Simulation summary

Within r2SCAN+rVV10, the band of the Si-O stretch of OH bonded to Si (mixed with the motion of the slab's own bonds; the lower in wavenumber of 2 such; 2 modes per cell) at the reacting site after the step O-H* + SiMe3(OMe) → O-SiMe2(OMe)* + CH4 on hydroxylated α-cristobalite SiO<sub>2</sub>(101) (single silanols, 4.9 OH/nm²) (1.6 nm² cell) (remark: the product may have lower forms) is found to have a mean length of the stretching bonds of 1.624 Å, a Cartesian force constant between the bond's two atoms (along the bond) of 26.9 eV/Å² and a share of the named motion in the band of 69 %.

Within r²SCAN, an O atom (bonded to 3 In and 1 Zn; 2.58 Å from the defect) at an O vacancy holding one H (charge -1; as H on metal; the missing O was bonded to 3 In; nearest metals In at 1.9 Å, In at 2.0 Å, In at 2.7 Å, Zn at 3.0 Å and Zn at 3.1 Å) in amorphous InZnO_x (In/Zn = 2/1) (remark: not checked against measurements; a learned potential made the glass; it may ionize in a larger cell; metals trap two of the electrons, and in HSE06 such forms are almost never as stable as charge +1; without the cell's charged background, about 0.2 eV higher per unit of positive charge; with the core hole its sign may differ) is found to have an initial-state O 1s binding-energy shift (relative to its element's mean in the defect-free film) of 0.53 eV and an initial-state O 1s binding-energy shift (relative to the same atom without the defect) of -0.07 eV.

A defect pair of a vacancy on the Sc sublattice and substitutional N on the O site in C-type Sc<sub>2</sub>O<sub>3</sub> (charge +4, C1 symmetry, local vibrational mode: the 3rd highest of 5 found about its light atoms, mostly of atoms other than the defect's N) was studied in r²SCAN (remark: its lab check passed, but had no case like this), where its isotope shift of the harmonic wavenumber (¹⁵N in place of ¹⁴N at the defect's N) equals -1.9 cm-1.

The etch step (*N)2(*NH)Si(OH) + H2O(g) + H2O(g) → (*N)2Si(OH)2···*NH2 + H2O(g) (H2O adding across the Si-N back bond (to *NH), with a second H2O as the proton's relay) on amorphous Si<sub>3</sub>N<sub>4</sub> functionalized with NH<sub>2</sub> (4.3/nm²) and NH (4.3/nm²) (at the Si that starts bonded to O at 1.64, N at 1.71, N at 1.79 and N at 1.86 Å, 1.16 nm² cell) was studied in r2SCAN+rVV10 (remark: this method missed its lab check on barriers; a lower path may exist; its edge-sharing tetrahedra may be unusually reactive; one patch of a glass that a learned potential made; one site of one small amorphous model; other bonds change too; the surface is metastable, as it has a lower form), where its activation barrier (from the adsorbed state) equals 1.77 eV, its transition-state energy (relative to the separated reactants) equals 0.35 eV and its reverse barrier (from the adsorbed products) equals 3.61 eV.

Si<sub>2</sub>H<sub>6</sub>* -> SiH<sub>3</sub>SiH<sub>2</sub>* + H* on RhSi(011) with the MnP structure, Si-terminated, in the b < a < c setting was studied in rev-vdW-DF2 (remark: further bonds break past the saddle), where its Si-H distance in the transition state (breaking bond) equals 2.14 Å, its magnitude of the transition state's imaginary frequency (rigid slab) equals 271 cm-1, its net Bader charge on the adsorbate in the transition state equals 0.02 e and its zero-point correction to the forward barrier equals -0.06 eV.

Within HSE, substitutional Ti on the Hf site in o-HfO<sub>2</sub> in Pca2<sub>1</sub> (charge -1, spin 1/2, about C1 symmetry, nucleus: O with 1 Ti at 2.12 Å and 3 Hf at 2.12 to 2.22 Å, 2.12 Å from the atom with the most spin) (remark: the electron may be partly the host's own) is found to have an isotropic ¹⁷O hyperfine coupling a of 2.52 MHz, an axial ¹⁷O hyperfine coupling b (A∥ = a + 2b) of -1.44 MHz, a quadrupole coupling eQVzz/h of ¹⁷O of -1.26 MHz, a field-gradient asymmetry η of 0.42, a net spin on the atom (in its Voronoi cell) of 0.011 electrons and a net p spin on the atom (in its PAW sphere) of -0.001 electrons.

Within r2SCAN molecular dynamics, the recoil ejection of Al(OH) from the surface of rearranged form of amorphous Al2O3 with OH (kick along the outward normal to the group Al(OH) as a whole, which has 3 Al-O bonds to the surface and whose Al lies 1.63 Å below the highest atom, 1.11 nm² cell at 0 K, one trajectory after a recoil of 17.14 eV) (remark: a learned potential made the glass) is found to have an angle of its flight from the normal (as the Al(OH)2 comes clear) of 32 degrees, a kinetic energy of its lateral motion (as the Al(OH)2 comes clear) of 0.54 eV, a kinetic energy of its rotation and vibration (as the Al(OH)2 comes clear) of 2.55 eV, a kinetic energy of the slab (as the Al(OH)2 comes clear) of 1.50 eV and a largest displacement in the slab (as the Al(OH)2 comes clear) of 1.15 Å.

Within DFT-LDA, wz-GaN:Mg,Hf with 8.33% Mg and 8.33% Hf as percentages of all cation sites ((0001) film at -2% biaxial strain, one quasi-random Ga40Mg4Hf4N48 cell, uniform polarization reversal through the layered hexagonal structure) (remark: the same calculation in r2SCAN+rVV10 missed its lab check; real films switch at far lower fields) is found to have an intrinsic coercive field from the path's steepest slope (forward) of 44.0 MV/cm and an intrinsic coercive field from the path's steepest slope (backward) of 43.2 MV/cm.

A C atom (in C13H17HfO; bonded to 3 H and O) of reacted Hf(MeCp)2Me(OMe) (split into C13H17HfO (on Mo and O) and CH3 (on Mo)) on Mo(110) with half a monolayer of O adsorbed at three-fold hollows in a (2×1) pattern (coverage 0.55 per nm²) was studied in PBEsol ΔSCF on r2SCAN+rVV10 geometries (remark: its lab check passed, but had no case like this; other products may be lower), where its core-level C 1s binding energy (from the Fermi level, calibrated to one measured line) equals 286.02 eV.

Within r²SCAN, an In atom (with a share of the trapped electrons; neighbours O at 2.08, 2.11 and 2.18 Å; nearest metal In at 2.96 Å; 1.5 Å from the defect) at an O vacancy (charge 0; the missing O was bonded to 3 In; nearest metals In at 1.5 Å, In at 2.2 Å, In at 2.6 Å, In at 3.5 Å and Zn at 3.5 Å) in non-crystalline In–Ga–Zn oxide with [In]:[Ga]:[Zn] = 5:1:6 (remark: not checked against measurements; a learned potential made the glass; includes a lasting rearrangement of the glass; with the core hole its sign may differ) is found to have an initial-state In 1s binding-energy shift (relative to its element's mean in the defect-free film) of 0.42 eV and an initial-state In 1s binding-energy shift (relative to the same atom without the defect) of 0.98 eV.

An ordered monolayer of the carboxylic acid C12H24O3 (R-COOH → RCOO* + H*, R = 11-hydroxyundecyl, H* on a surface anion) on adsorbate-free rutile-type SnO<sub>2</sub>(110) (4.66 molecules per nm², 2 per cell) was studied in BEEF-vdW on rev-vdW-DF2 geometries (remark: not checked against measurements; sensitive to the slab's thickness; not every molecule is bonded to the surface; protons moved, so the layer isn't quite the equation's product), where its reaction energy per molecule (from the uncoated surface and the gas, negative if favourable) equals -2.21 eV.

Within HSE06 on r2SCAN geometries, a Ga atom (bonded to 4 O; 3.90 Å from the defect) at interstitial H (charge -1; as a hydroxyl; nearest metals Zn at 2.3 Å, Ga at 2.5 Å, In at 2.7 Å, In at 3.0 Å and Ga at 3.1 Å) in non-crystalline In–Ga–Zn oxide with [In]:[Ga]:[Zn] = 2:3:1 (remark: such values missed their lab check; a learned potential made the glass; it may ionize in a larger cell; metals trap two of the electrons, and in HSE06 such forms are almost never as stable as charge +1; includes a lasting rearrangement of the glass) is found to have a quadrupole coupling C_Q of ⁷¹Ga of -13.7 MHz.

Within PBEsol ΔSCF on HSE06 geometries, an O atom (bonded to 4 Hf at 2.08 to 2.27 Å; 2.6 Å from the defect's centre; 2.5 Å into the monoclinic HfO2 from the interface) at an O vacancy (charge +2; 3.4 Å into the monoclinic HfO2 from the interface) in a stack of monoclinic HfO<sub>2</sub>(001) film on an amorphous SiO<sub>2</sub> substrate (remark: atoms' shifts narrowly missed their lab check; one small model of the interface; atoms move off their sites; the defect has rebonded away from its first site) is found to have a core-level O 1s binding-energy shift (relative to the mean line inside the monoclinic HfO2 without the defect) of 0.96 eV, an initial-state part of the O 1s shift (relative to the mean line inside the monoclinic HfO2 without the defect) of 0.85 eV and a final-state (screening) part of the O 1s shift (relative to the mean line inside the monoclinic HfO2 without the defect) of 0.11 eV.

Within r2SCAN+rVV10//rev-vdW-DF2, chd adsorbed on Ru(0001) precovered with 5.9 Cl per nm² (1.02 nm² cell, chd: 1,3-cyclohexadiene) (remark: the same calculation in rev-vdW-DF2 missed its lab check on clean surfaces) is found to have an adsorption energy (negative if bound) of -1.45 eV and a change in adsorption energy from the clean surface (positive if weaker) of 1.44 eV.

Within r2SCAN+rVV10 on r2SCAN geometries, an extra Y atom in amorphous sp²-bonded BN (charge +3, Fermi level at mid-gap, mean over cells' lowest sites) (remark: not checked against measurements; the glass is a bond-switching model; the glass settled further in some cells) is found to have a solution energy (against bulk Y) of -0.66 eV and a solution energy (against a free Y atom) of -5.00 eV.

a free-standing (-111) film of 6 cation layers cut from monoclinic (P21/c) ZrO2 (bare, doped with 1 Ca for Zr and 1 O vacancy per 44 Å² cell, dopants in the middle layers) was studied in LDA on r2SCAN+rVV10 geometries (remark: not checked against measurements), where its solution energy (taking up rock-salt CaO and giving off monoclinic ZrO2) equals 1.471 eV per Ca and its magnitude of the change on doping in the vacuum-level step equals 0.08 eV.

Randomly placed Zn atoms on Ir sites in Ir in Fm-3m (5.8 per 100 lattice sites) was studied in GGA-PBEsol, where its shortest distance from Zn to the nearest Zn equals 2.68 Å, its shortest distance from Zn to the nearest Ir equals 2.69 Å and its shortest distance from Ir to the nearest Ir equals 2.66 Å.

Within DD-PBE0, O interstitial in amorphous InGaZnO<sub>4</sub> (cooling rate 270 K/ps) (at a site where it rests at charge 0 as a peroxide ion, with O bonded to Zn at 2.01 Å, Zn at 2.05 Å, In at 2.34 Å, and O bonded to Zn at 2.06 Å, Ga at 2.14 Å) (remark: a learned potential made the glass; not checked against measurements, and a related check on crystals missed; a single hole may be bound too weakly; one site in one model; includes a lasting rearrangement of the glass; a lower form of another sort isn't counted) is found to have an effective correlation energy U of -0.93 eV.

P on Si's site in Si2N2O in Cmc21 (net spin 1 μB at charge 0 and 0 μB at charge -1) was studied in r²SCAN (remark: one charge is never the lowest (negative U); it has rearranged away from the named sites; one vibration describes it poorly; such values missed their lab check), where its Huang Rhys factor (charge 0, from the geometry of charge -1) equals 40, its effective phonon energy (charge 0, along the 0/-1 configuration coordinate) equals 55 meV, its Huang Rhys factor (charge -1, from the geometry of charge 0) equals 53, its effective phonon energy (charge -1, along the 0/-1 configuration coordinate) equals 41 meV and its emission width at 0 K (hole capture at charge -1) equals 0.46 eV.

Within harmonic transition-state theory on RPBE//rev-vdW-DF2, AlF<sub>2</sub>I* → AlF<sub>2</sub>* + I* on the Al-terminated Ni<sub>2</sub>Al<sub>3</sub>(10-11) surface is found to have a log10 of the forward rate constant in s⁻¹ (200 °C) of 9.8, a log10 of the forward rate constant in s⁻¹ (300 °C) of 10.3, a log10 of the forward rate constant in s⁻¹ (400 °C) of 10.7, a log10 of the backward rate constant in s⁻¹ (300 °C, per site at unit coverages) of 9.4 and a log10 of the reaction probability per collision from the gas (300 °C) of 0.0.

Substitutional Fe on the Mo site in MoSi<sub>2</sub> in I4/mmm was studied in RPBE on r2SCAN geometries (remark: not checked against measurements; may not be converged with the cell's size), where its solution energy (against bulk Fe and bulk Mo) equals 1.35 eV.

The band of the symmetric C-H stretch of CH3 bonded to Ge (one mode per cell) at the reacting site after the step GeH3CH3(g) → GeH2CH3* + H* (at the two atoms of one dimer (bare Si and bare Si)) on bare Si(001)-2×1 (2.4 nm² cell) was studied in r2SCAN+rVV10 (remark: not checked against measurements; the product may have lower forms), where its infrared intensity (per cell, field normal to the surface) equals 0.0 km/mol.

An In atom (bonded to 5 O and 1 H; to 6 O without the defect; 2.02 Å from the defect) at interstitial H (charge -1; as H on metal; nearest metals Zn at 1.8 Å, In at 2.0 Å, In at 2.1 Å, Zn at 2.9 Å and Zn at 2.9 Å) in amorphous InZnO_x (In/Zn = 1/2) was studied in r²SCAN (remark: not checked against measurements; a learned potential made the glass; usually not the lowest form at this charge; includes a lasting rearrangement of the glass; without the cell's charged background, about 0.2 eV higher per unit of positive charge; with the core hole its sign may differ), where its initial-state In 1s binding-energy shift (relative to its element's mean in the defect-free film) equals 0.07 eV and its initial-state In 1s binding-energy shift (relative to the same atom without the defect) equals 0.26 eV.

Within PBEsol on HSE06 geometries, a defect pair of substitutional F on the O site and substitutional Be on the Ga site in beta-Ga<sub>2</sub>O<sub>3</sub> in C2/m (charge +1, spin 1/2, on the Ga site with 4 O at a mean 1.84 Å and the O site with 3 Ga at a mean 1.91 Å, about C1 symmetry, nucleus: Ga with 4 O at 1.82 to 1.87 Å, 3.38 Å from the atom with the most spin) is found to have a quadrupole coupling eQVzz/h of ⁶⁹Ga of 20.6 MHz and a net spin on the atom (in its Voronoi cell) of -0.001 electrons.

Within BEEF-vdW on rescaled rev-vdW-DF2 geometries, Ti in place of one Ta atom 3.3 Å below the N-terminated ε-TaN(10-11) surface (remark: the same calculation in rev-vdW-DF2 missed its lab check on pure metals) is found to have a substitution energy (Ti taken from solid Ti, Ta returned to solid Ta) of -0.71 eV.

Within HSE06 on r2SCAN geometries, an In atom (bonded to 6 O; to 5 O without the defect; 2.61 Å from the defect) at an O vacancy holding two H (charge +2; as one H on metal and a hydroxyl; the missing O was bonded to 4 In; nearest metals In at 2.1 Å, In at 2.1 Å, In at 2.4 Å, In at 2.6 Å and In at 3.5 Å) in amorphous In2O3 (remark: such values missed their lab check, which had only other elements; a learned potential made the glass) is found to have a quadrupole coupling C_Q of ¹¹⁵In of -301 MHz.

Within r²SCAN, a defect pair of interstitial H and substitutional Zn on the Al site in 2H-AlN (net spin 1 μB at charge +1 and 0 μB at charge 0) (remark: one charge would lose its carrier to a band; this method missed its lab check) is found to have a transition level above valence band (+1/0) of -0.16 eV and a transition level below conduction band (+1/0) of 5.06 eV.

The reaction La-O + CH3OH → La-OCH3 + H-O of one molecule with one La-O bond in LaAlO<sub>3</sub> in non-crystalline form (at one 2.37 Å bond picked for a low product, with the attacked La bonded to 6 O, and the leaving O to 4 La at angles of 96°, 115° and 138° to the bond, before the molecule comes) was studied in r2SCAN+rVV10 (remark: a learned potential made the glass), where its Bader charge of the attacked La equals 2.11 e and its Bader charge of the leaving O equals -1.38 e.

the gas-phase ligand exchange NbCl5 + Ga(CH3)3 → Nb(CH3)Cl4 + Ga(CH3)2Cl was studied in r2SCAN-D4//ωB97X-D3(BJ) (remark: not checked against measurements), where its reaction enthalpy at 298 K equals -25.8 kJ/mol.

Within HSE06 ΔSCF on r2SCAN geometries, a Zn atom (neighbours O at 1.95, 1.95, 1.97 and 2.09 Å; nearest metal In at 2.85 Å; 2.23 Å from the defect) at an O vacancy (charge +2; the missing O was bonded to 2 In and 2 Zn; nearest metals In at 2.1 Å, Zn at 2.2 Å, In at 2.6 Å, Zn at 2.8 Å and In at 3.4 Å) in non-crystalline In–Ga–Zn oxide with [In]:[Ga]:[Zn] = 5:1:3 (remark: not checked against measurements; a learned potential made the glass; without the cell's charged background, about 0.2 eV higher per unit of positive charge) is found to have a core-level Zn 2p binding-energy shift (relative to its element's mean in the defect-free film) of 0.58 eV.

Within LAK with a full core hole on r2SCAN geometries, an O atom (neighbours Ga at 1.82 Å (which has 4 O), Zn at 1.91 Å (4 O), Zn at 2.04 Å (4 O)) in amorphous Ga-Zn oxide (Ga:Zn = 1:1) (defect-free, quenched sample 7, 1 eV broadening, energy scale calibrated to ZnO's measured peak) (remark: such values missed their lab check; a learned potential made the glass) is found to have an onset of the O K-edge absorption (where the cross-section reaches 0.25 Mb) of 531.89 eV, a centroid of the O K-edge absorption (over 528 to 548 eV) of 538.40 eV, a peak energy of the O K-edge absorption (1st of 3 peaks) of 533.6 eV, a peak energy of the O K-edge absorption (2nd of 3 peaks) of 536.8 eV and a peak energy of the O K-edge absorption (3rd of 3 peaks) of 544.6 eV.

N<sub>2</sub>H<sub>4</sub>(ads) on Rh(211) (1.7 CH3C5H4/nm² preadsorbed) (1.78 nm² cell) was studied in rev-vdW-DF2 (remark: the layer has a lower arrangement that the search missed), where its shortest bond from adsorbate N to surface Rh equals 2.15 Å, its longest N-H bond length within the adsorbate equals 1.04 Å and its N-N bond length within the adsorbate equals 1.46 Å.